First-principles data

Compound	Space group	Case	Functional	Remark	Result
1T-hafnium diselenide	P$\bar{3}$m1	electron carriers	PBEsol on HSE06 bands + SOC	The power factor isn't converged with the carriers' mesh of wavevectors	μ$_{drift}$ (300 K) 43 cm²/(V s); 300 K thermoelectric weighted mobility (μ$_W$) 94 cm²/(V s); diffusivity at room temperature 1.1 cm²/s; transport relaxation time τ at room temperature 13 fs; percentage of resistivity due to acoustic-phonon scattering, rounded to the nearest 5 percent 5; conductivity effective mass at room temperature 0.51 m₀
Föppl-structure lithium peroxide	-	electron carriers	PBEsol on HSE06 bands	-	μ$_{drift}$ (300 K) 26 cm²/(V s); 300 K thermoelectric weighted mobility (μ$_W$) 40 cm²/(V s); diffusivity at room temperature 0.67 cm²/s; transport relaxation time τ at room temperature 13 fs; percentage of resistivity due to acoustic-phonon scattering, rounded to the nearest 5 percent 5; conductivity effective mass at room temperature 0.89 m₀
MgS	F-43m	holes	PBEsol on HSE06 bands + SOC	-	μ$_{drift}$ (300 K) 8.6 cm²/(V s); 300 K thermoelectric weighted mobility (μ$_W$) 57 cm²/(V s); diffusivity at room temperature 0.22 cm²/s; transport relaxation time τ at room temperature 9.1 fs; percentage of resistivity due to acoustic-phonon scattering, rounded to the nearest 5 percent 30; conductivity effective mass at room temperature 1.9 m₀
γ-InSe	R3m	electrons	PBEsol on HSE06 bands + SOC	The mobility isn't shown to be converged with the carriers' mesh of wavevectors	μ$_{drift}$ (∥ a, 300 K) 990 cm²/(V s); drift mobility μ$_c$ along c at room temperature 1800 cm²/(V s)
magnesium peroxide (MgO$_2$)	Pa$\bar{3}$	mobile holes (h⁺)	PBEsol on HSE06 bands	The power factor isn't converged with the carriers' mesh of wavevectors; At their thermal speed the carriers would travel less than 0.5 nm between collisions, so transport in bands, which the calculation assumes, doesn't hold	μ$_{drift}$ (300 K) 3.4 cm²/(V s); 300 K thermoelectric weighted mobility (μ$_W$) 88 cm²/(V s); diffusivity at room temperature 0.088 cm²/s; transport relaxation time τ at room temperature 7.9 fs; percentage of resistivity due to acoustic-phonon scattering, rounded to the nearest 5 percent 10; conductivity effective mass at room temperature 4.0 m₀
tungstenite (tungsten disulphide)	P6$_3$/mmc	mobile holes (h⁺)	PBEsol on HSE06 bands	-	μ$_{drift}$ (300 K) 690 cm²/(V s); 300 K thermoelectric weighted mobility (μ$_W$) 340 cm²/(V s); diffusivity at room temperature 18 cm²/s; transport relaxation time τ at room temperature 250 fs; percentage of resistivity due to acoustic-phonon scattering, rounded to the nearest 5 percent 65; conductivity effective mass at room temperature 0.64 m₀
HfZr3O8	I-42m	electrons	PBEsol on HSE06 bands	-	μ$_{drift}$ (300 K) 30 cm²/(V s); 300 K thermoelectric weighted mobility (μ$_W$) 28 cm²/(V s); diffusivity at room temperature 0.78 cm²/s; transport relaxation time τ at room temperature 15 fs; percentage of resistivity due to acoustic-phonon scattering, rounded to the nearest 5 percent 5; conductivity effective mass at room temperature 0.89 m₀
Ca2SnO4	Pbam	electrons	PBEsol on HSE06 bands	-	μ$_{drift}$ (∥ a, 300 K) 130 cm²/(V s); b-axis drift mobility (300 K) 100 cm²/(V s); drift mobility μ$_c$ along c at room temperature 170 cm²/(V s)
cinnabar (mercuric sulfide)	-	electron carriers	PBEsol on HSE06 bands + SOC	-	μ$_{drift}$ (300 K) 47 cm²/(V s); 300 K thermoelectric weighted mobility (μ$_W$) 19 cm²/(V s); diffusivity at room temperature 1.2 cm²/s; transport relaxation time τ at room temperature 13 fs; percentage of resistivity due to acoustic-phonon scattering, rounded to the nearest 5 percent 15; conductivity effective mass at room temperature 0.49 m₀
yttrium orthovanadate (YVO$_4$)	I4$_1$/amd	electron carriers	PBEsol on HSE06 bands	-	μ$_{drift}$ (∥ a, 300 K) 19 cm²/(V s); drift mobility μ$_c$ along c at room temperature 27 cm²/(V s)
CuAu-ordered In$_{0.5}$Ga$_{0.5}$P	P$\bar{4}$m2	mobile holes (h⁺)	PBEsol on HSE06 bands + SOC	-	μ$_{drift}$ (300 K) 290 cm²/(V s); 300 K thermoelectric weighted mobility (μ$_W$) 100 cm²/(V s); diffusivity at room temperature 7.5 cm²/s; transport relaxation time τ at room temperature 77 fs; percentage of resistivity due to acoustic-phonon scattering, rounded to the nearest 5 percent 15; conductivity effective mass at room temperature 0.46 m₀
beta-gallium(II) selenide	P6$_3$/mmc	mobile holes (h⁺)	PBEsol on HSE06 bands + SOC	-	μ$_{drift}$ (300 K) 110 cm²/(V s); 300 K thermoelectric weighted mobility (μ$_W$) 58 cm²/(V s); diffusivity at room temperature 2.8 cm²/s; transport relaxation time τ at room temperature 25 fs; percentage of resistivity due to acoustic-phonon scattering, rounded to the nearest 5 percent 5; conductivity effective mass at room temperature 0.41 m₀
orthorhombic YF3	Pnma	electrons	PBEsol on HSE06 bands	Along at least one direction, the mobility isn't converged; At their thermal speed the carriers would travel less than 0.5 nm between collisions, so transport in bands, which the calculation assumes, doesn't hold	μ$_{drift}$ (∥ a, 300 K) 0.32 cm²/(V s); b-axis drift mobility (300 K) 1.9 cm²/(V s); drift mobility μ$_c$ along c at room temperature 1.9 cm²/(V s)
zinc blende cadmium(II) sulfide	-	electron carriers	PBEsol on HSE06 bands	-	μ$_{drift}$ (300 K) 470 cm²/(V s); 300 K thermoelectric weighted mobility (μ$_W$) 33 cm²/(V s); diffusivity at room temperature 12 cm²/s; transport relaxation time τ at room temperature 48 fs; percentage of resistivity due to acoustic-phonon scattering, rounded to the nearest 5 percent 0.00; conductivity effective mass at room temperature 0.18 m₀
germanium(IV) sulfide (GeS$_2$)	I$\bar{4}$2d	electron carriers	PBEsol on HSE06 bands + SOC	-	μ$_{drift}$ (300 K) 15 cm²/(V s); 300 K thermoelectric weighted mobility (μ$_W$) 47 cm²/(V s); diffusivity at room temperature 0.39 cm²/s; transport relaxation time τ at room temperature 8.8 fs; percentage of resistivity due to acoustic-phonon scattering, rounded to the nearest 5 percent 0.00; conductivity effective mass at room temperature 1.1 m₀
GeSi3	P-4m2	holes	PBEsol on HSE06 bands + SOC	-	μ$_{drift}$ (∥ a, 300 K) 1100 cm²/(V s); drift mobility μ$_c$ along c at room temperature 1100 cm²/(V s)
ilmenite magnesium metatitanate	-	electron carriers	PBEsol on HSE06 bands	At their thermal speed the carriers would travel less than 0.5 nm between collisions, so transport in bands, which the calculation assumes, doesn't hold	μ$_{drift}$ (∥ a, 300 K) 2.5 cm²/(V s); drift mobility μ$_c$ along c at room temperature 0.92 cm²/(V s)
Al$_2$InN$_3$	Cmc2$_1$	electron carriers	PBEsol on HSE06 bands	-	μ$_{drift}$ (300 K) 480 cm²/(V s); 300 K thermoelectric weighted mobility (μ$_W$) 72 cm²/(V s); diffusivity at room temperature 12 cm²/s; transport relaxation time τ at room temperature 79 fs; percentage of resistivity due to acoustic-phonon scattering, rounded to the nearest 5 percent 25; conductivity effective mass at room temperature 0.29 m₀
delafossite CuLaO$_2$	R$\bar{3}$m	electron carriers	PBEsol on HSE06 bands	Along at least one direction, the mobility isn't converged; The power factor isn't converged with the carriers' mesh of wavevectors	μ$_{drift}$ (∥ a, 300 K) 37 cm²/(V s); drift mobility μ$_c$ along c at room temperature 25 cm²/(V s)
ordered GaAs$_{0.25}$P$_{0.75}$	P$\bar{4}$3m	mobile holes (h⁺)	PBEsol on HSE06 bands + SOC	-	μ$_{drift}$ (300 K) 330 cm²/(V s); 300 K thermoelectric weighted mobility (μ$_W$) 220 cm²/(V s); diffusivity at room temperature 8.5 cm²/s; transport relaxation time τ at room temperature 88 fs; percentage of resistivity due to acoustic-phonon scattering, rounded to the nearest 5 percent 25; conductivity effective mass at room temperature 0.47 m₀
rutile magnesium fluoride	-	electron carriers	PBEsol on HSE06 bands	-	μ$_{drift}$ (300 K) 52 cm²/(V s); 300 K thermoelectric weighted mobility (μ$_W$) 20 cm²/(V s); diffusivity at room temperature 1.3 cm²/s; transport relaxation time τ at room temperature 16 fs; percentage of resistivity due to acoustic-phonon scattering, rounded to the nearest 5 percent 5; conductivity effective mass at room temperature 0.54 m₀
rutile SnO2	P42/mnm	holes	PBEsol on HSE06 bands	-	μ$_{drift}$ (∥ a, 300 K) 20 cm²/(V s); drift mobility μ$_c$ along c at room temperature 20 cm²/(V s)
zirconium oxide (ZrO$_2$)	P4$_2$/nmc	electron carriers	PBEsol on HSE06 bands	-	μ$_{drift}$ (300 K) 34 cm²/(V s); 300 K thermoelectric weighted mobility (μ$_W$) 31 cm²/(V s); diffusivity at room temperature 0.88 cm²/s; transport relaxation time τ at room temperature 16 fs; percentage of resistivity due to acoustic-phonon scattering, rounded to the nearest 5 percent 5; conductivity effective mass at room temperature 0.86 m₀
LiNbO2	P63/mmc	electrons	PBEsol on HSE06 bands + SOC	-	μ$_{drift}$ (300 K) 9.2 cm²/(V s); 300 K thermoelectric weighted mobility (μ$_W$) 41 cm²/(V s); diffusivity at room temperature 0.24 cm²/s; transport relaxation time τ at room temperature 13 fs; percentage of resistivity due to acoustic-phonon scattering, rounded to the nearest 5 percent 0.00; conductivity effective mass at room temperature 2.6 m₀